First-principles data

PBEsol on r2SCAN geometries predicts that one impact of a neutral 25 eV C atom on bare silicon (100) with p(2×2) dimer buckling (normal incidence, impact parameter 1.79 Å to a topmost Si and 0.84 Å to a second Si 1.4 Å below the top, T = 0 K, at maximum force on the projectile) (remark: not checked against measurements; one trajectory, not a mean) has a potential energy (relative to the slab at rest and the projectile far away) of 6.61 eV. r2SCAN+rVV10 on r2SCAN geometries gives one impact of a neutral 25 eV Ar atom on OH-terminated α-Al2O3(0001) with 15.3 bridging OH per nm² (normal incidence, impact parameter 1.44 Å to H (0.8 Å above the top) and 0.95 Å to O (at the top), slab at 0 K, at the instant of peak force on the projectile) (remark: not checked against measurements; one trajectory, not a mean) a potential energy (relative to the slab at rest and the projectile far away) of 7.18 eV. PBEsol on r2SCAN geometries gives one impact of a neutral 25 eV Ar atom on SiO2(101) (α-cristobalite) with a surface Cl density of 4.9 nm⁻² (incident along the surface normal, on a trajectory passing 1.52 Å from the Cl atom 1.5 Å above the top and 1.48 Å from the Si atom 0.5 Å below the top, substrate at 0 K, at the moment of maximum force on the projectile) (remark: not checked against measurements; one trajectory, not a mean) a potential energy (relative to the slab at rest and the projectile far away) of 6.42 eV. RPBE on r2SCAN geometries predicts that one impact of a neutral 25 eV Xe atom on Si0.5Ge0.5(100)-2×1 passivated with one chlorine atom per dimer atom (normal incidence, impact parameter 0.53 Å to Cl (2.0 Å above the top) and 1.22 Å to Ge (at the top), slab at 0 K, at the instant of peak force on the projectile) (remark: not checked against measurements; one trajectory, not a mean) has a potential energy (relative to the slab at rest and the projectile far away) of 9.29 eV. RPBE on r2SCAN geometries gives one impact of a neutral 25 eV O atom on pristine W(110) (normal incidence, impact parameter 0.87 Å to a topmost W and 0.84 Å to a second W 2.1 Å below the top, T = 0 K, at maximum force on the projectile) (remark: not checked against measurements; one trajectory, not a mean) a potential energy (relative to the slab at rest and the projectile far away) of 11.30 eV. r2SCAN gives one impact of a neutral 50 eV Ar atom on pristine Mo(110) (75° off-normal incidence, aimed along a line 1.79 Å from one top-layer Mo atom and 1.24 Å from another, substrate temperature 0 K, at the instant of maximum force on the projectile) (remark: not checked against measurements; one trajectory, not a mean) a potential energy (relative to the slab at rest and the projectile far away) of 2.96 eV. RPBE on r2SCAN geometries gives one impact of a neutral 50 eV Ar atom on monolayer of WSe2 (incident along the normal, aimed at a point 0.1 Å from the middle of the widest gap between the top atoms, on a line that passes 1.81 Å from Se at the top and 1.94 Å from Se at the top, slab at 0 K, at the moment of the greatest force on the projectile) (remark: not checked against measurements; one trajectory, not a mean) a potential energy (relative to the slab at rest and the projectile far away) of 15.32 eV. r2SCAN+rVV10 on r2SCAN geometries predicts that one impact of a neutral 15 eV Ar atom on free monolayer of h-BN (incident along the normal, aimed at a point 0.1 Å from the middle of the widest gap between the top atoms, on a line that passes 1.35 Å from N at the top and 1.38 Å from B at the top, slab at 0 K, at the moment of the greatest force on the projectile) (remark: not checked against measurements; one trajectory, not a mean) has a potential energy (relative to the slab at rest and the projectile far away) of 8.75 eV. PBEsol on r2SCAN geometries predicts that one impact of a neutral 75 eV Ar atom on pristine Ru(0001) (at normal incidence, aiming point 0.1 Å from the highest Ru atom, line of incidence 0.10 Å from surface Ru and 1.48 Å from Ru at a depth of 2.0 Å, substrate at 0 K, when the force on the projectile peaks) (remark: not checked against measurements; one trajectory, not a mean) has a potential energy (relative to the slab at rest and the projectile far away) of 54.17 eV. r2SCAN+rVV10 on r2SCAN geometries gives one impact of a neutral 5 eV Cl atom on reconstructed adsorbate-free β-Si3N4(0001) (incident along the normal, aimed at a point 0.1 Å from the highest Si atom, on a line that passes 0.10 Å from Si 0.6 Å below the top and 1.66 Å from N at the top, slab at 0 K, at the moment of the greatest force on the projectile) (remark: not checked against measurements; one trajectory, not a mean) a potential energy (relative to the slab at rest and the projectile far away) of 2.73 eV. RPBE on r2SCAN geometries predicts that one impact of a neutral 15 eV Ar atom on chlorinated m-HfO2(-111) with 2.3 on-top Cl and 6.9 bridge-site Cl per nm² (incident along the normal, aimed at a point 0.1 Å from the highest atom, which is Cl, on a line that passes 0.07 Å from Cl 2.1 Å above the top and 0.70 Å from Hf 0.2 Å below the top, slab at 0 K, at the moment of the greatest force on the projectile) (remark: not checked against measurements; one trajectory, not a mean) has a potential energy (relative to the slab at rest and the projectile far away) of 8.10 eV. r2SCAN+rVV10 on r2SCAN geometries predicts that one impact of a neutral 25 eV Cl atom on pristine Cu(111) (at normal incidence, aiming point 0.1 Å from the highest Cu atom, line of incidence 0.10 Å from surface Cu and 1.36 Å from Cu at a depth of 2.1 Å, substrate at 0 K, when the force on the projectile peaks) (remark: not checked against measurements; one trajectory, not a mean) has a potential energy (relative to the slab at rest and the projectile far away) of 15.61 eV. PBEsol on r2SCAN geometries predicts that one impact of a neutral 25 eV Ar atom on bare MgO(100) (incident along the normal, on a line that passes 1.09 Å from O at the top and 1.11 Å from Mg at the top, slab at 0 K, at the moment of the greatest force on the projectile) (remark: not checked against measurements; one trajectory, not a mean) has a potential energy (relative to the slab at rest and the projectile far away) of 10.84 eV. RPBE on r2SCAN geometries predicts that one impact of a neutral 25 eV Ar atom on AlN(0001), with NH2 on three in four of the top Al atoms and NH3 on the rest (incident along the normal, on a line that passes 0.88 Å from H 0.5 Å above the top and 0.77 Å from H 0.3 Å above the top, slab at 0 K, at the moment of the greatest force on the projectile) (remark: not checked against measurements; one trajectory, not a mean) has a potential energy (relative to the slab at rest and the projectile far away) of 9.56 eV. r2SCAN predicts that one impact of a neutral 25 eV H atom on isolated graphene monolayer (0 K slab, normal-incidence trajectory whose line lies 1.10 Å and 1.11 Å from two C atoms at the top, taken at the projectile's force maximum) (remark: not checked against measurements; one trajectory, not a mean) has a potential energy (relative to the slab at rest and the projectile far away) of 3.00 eV.